Simulation summary

Zn₅CdSe₆ [P3m1, No. 156]
functional: PET-OMAD-S (machine-learned potential)
shear modulus (Hill average): 25.02 GPa
Young's modulus (Hill average): 65.75 GPa
elastic constant C11: 91.78 GPa
elastic constant C12: 44.43 GPa
elastic constant C13: 35.48 GPa
elastic constant C33: 116.5 GPa